DFT results

Compound; Symmetry; Case; Theory; Remark; Substitutional energy [eV]
β-N4Si3; -; boron at the silicon position, 1 of 12 replaced; PET-OMat-S (machine-learned potential); -; 2.24
Al3GaIn2N6; P3m1; phosphorus at the nitrogen position (site 4 of 6), 1 of 18 replaced; DFT (r2SCAN); -; 2.70
Si8TaTi7; Pmmm; niobium at the titanium position (site 5 of 5), 1 of 14 replaced; DFT (PBE); doubtful: it includes the strain energy of another functional's geometry; 0.34
AsNb6P5; C2; zirconium at the niobium position (site 4 of 4), 1 of 30 replaced; PET-OMAD-S (machine-learned potential); -; -0.41
CN3Ta2W2; P3m1; oxygen at the nitrogen position (next to 6 W), 1 of 12 replaced; DFT (PBEsol); -; 0.47
PbS2Ta; P63/mmc; bismuth at the lead position, 1 of 8 replaced; DFT (PBEsol); doubtful; 0.28
As3Ca4In4Sb; R3m; phosphorus at the antimony position, 1 of 4 replaced; PBE+D3(BJ); doubtful: it includes the strain energy of another functional's geometry; -0.34
Mo6C5; C2/m; P substituting for C (site 2 of 3), 1 in 15; DFT (PBEsol); -; 0.90
Ge2N4Si; I-42d; gallium at the germanium position, 1 of 8 replaced; DFT (PBEsol); -; 0.66
GeSiW; I4mm; antimony at the germanium position, 1 of 9 replaced; DFT (PBE); doubtful: it includes the strain energy of another functional's geometry; 1.46
Ir3Se4Te4; P-1; sulfur at the selenium position (3-fold site), 1 of 12 replaced; DFT (PBEsol); -; 0.12
AsGaInSb; R3m; lead at the indium position, 1 of 7 replaced; DFT (PBEsol); doubtful; 0.92
NbO5Ta; Pm; ruthenium at the tantalum position, at a (001) biaxial strain of +2.4% (ordered structure's axes), site fraction 1/4; DFT (PBE); doubtful: it includes the strain energy of another functional's geometry; 7.83
CNbTa; P3m1; chromium at the niobium position, 1 of 9 replaced; SevenNet-l3i5 (machine-learned potential); -; 1.52
ThRh2Si2; I4/mmm; Al substituting for Si, 1 in 10; DFT (PBEsol); -; 0.68
BiTe; P-3m1; lead at the bismuth position (site 1 of 3), 1 of 18 replaced; revPBE+D3(BJ); doubtful: it includes the strain energy of another functional's geometry; -0.08
GeIrLa; I41md; cadmium at the iridium position, 1 of 10 replaced; MACE-MPA-0 (machine-learned potential); -; 0.92
Bi2Pd; I4/mmm; Sb substituting for Bi, under -1.2% of biaxial strain in the (001) plane, 1 in 18; rev-vdW-DF2; doubtful: it includes the strain energy of another functional's geometry; -0.02
WSTe; P-3m1; I substituting for Te, under -2.25% of biaxial strain in the (0001) plane (on the ordered crystal's own axes), 1 in 8; DFT-LDA; doubtful: it includes the strain energy of another functional's geometry; 0.81
cubic Laves phase Ni2Sc; -; copper at the nickel position, 1 of 16 replaced; DFT (PBEsol); -; 0.43
hcp Cd; P63/mmc; Mg substituting for Cd, under +2% of biaxial strain in the (0001) plane, 1 in 36; PET-OMat-S (machine-learned potential); -; -0.26
Al3Ba3Ge2Si; R32; zinc at the silicon position, 1 of 4 replaced; PET-OMAD-S (machine-learned potential); -; 0.43
GeO6Si2; C2; gallium at the silicon position, 1 of 8 replaced; DFT (r2SCAN); doubtful: it includes the strain energy of another functional's geometry; 6.11
HfS2Se2Zr; P3m1; arsenic at the sulfur position (next to 3 Hf), 1 of 8 replaced; DFT (PBE); doubtful: it includes the strain energy of another functional's geometry; 2.52